transition-state theory on r²SCAN+rVV10 predicts that TiCl4 adsorbed on a full inhibitor layer of acetic acid (bound by AcOH + NH2* → C2H3O2* + NH3; 4.3 per nm²), less one molecule per cell, on a-Si3N4 with 4.3 NH2/nm² and 4.3 NH/nm² (1.16 nm² supercell, gas pressure 10 Pa) (remark: not checked against measurements; one patch of a glass that a learned potential made; the slab has a lower form; with estimated vibrations) has a lg θeq for molecular adsorption at 250 °C, with no reactions considered of -0.1.
transition-state theory on rev-vdW-DF2//r²SCAN+rVV10 predicts that W(CO)6 adsorbed on a full inhibitor layer of (dimethylamino)trimethylsilane (bound by SiMe3(NMe2) + H* → SiC3H9* + C2H7N; 2.8 per nm²), less one molecule per cell, on non-crystalline SiO2 with 4.1 surface OH groups per square nanometer (1.45 nm² supercell, gas pressure 10 Pa) (remark: not checked against measurements; one patch of a glass that a learned potential made; the slab has a lower form; with estimated vibrations) has a lg θeq for molecular adsorption at 250 °C, with no reactions considered of -8.7.
transition-state theory on optB88-vdW//r²SCAN+rVV10 gives Mo(CO)6 adsorbed on a full inhibitor layer of CF3COOH (bound by CF3COOH → C2OF3* + O* + ½ H2; 3.9 per nm²) on clean molybdenum (110) surface (1.54 nm² supercell, gas pressure 10 Pa) (remark: not checked against measurements; with estimated vibrations) a lg θeq for molecular adsorption at 250 °C, with no reactions considered of -6.1.
transition-state theory on rev-vdW-DF2//r²SCAN+rVV10 predicts that 1-hexene adsorbed on non-crystalline HfO2 with 6.7 surface OH groups per square nanometer (1.19 nm² supercell, gas pressure 10 Pa) (remark: not checked against measurements; one patch of a glass that a learned potential made) has a lg θeq for molecular adsorption at 250 °C, with no reactions considered of -6.6.